{"compound": "hcp Sr", "space_group": "P63/mmc", "method": "PBE", "DOS within ~0.2 eV of E_F [states/eV per atom]": 1.325}
{"compound": "Mg2CdBiCl3", "space_group": "P4/mmm", "method": "PBE", "remark": "doubtful", "DOS within ~0.2 eV of E_F [states/eV per atom]": 0.020}